compound, space group, case, functional, result
tetragonal As1 Cr1 La1 S1, "P4/nmm, #129", "neutral Cr antisite on the As site, 32-atom cell, from the pure elements", PBEsol, defect formation energy 3.98 eV
GaAl3PAs3, R3m, "(11-20) surface, 8.0 Å film", PBE, ionization energy 5.36 eV
(11-20) rhombohedral Al1 As1 B1 Sb1 surface, "R3m, #160", 3.9 Å film, LDA, ionization energy 5.31 eV
Cd5S2Se2Te, I-4m2, -, PBEsol, elastic constant C33 62.75 GPa; elastic constant C44 21.94 GPa; Poisson's ratio (Hill average) 0.365; longitudinal speed of sound in a polycrystal 3.684 km/s; transverse speed of sound in a polycrystal 1.698 km/s; elastic Debye temperature 187.6 K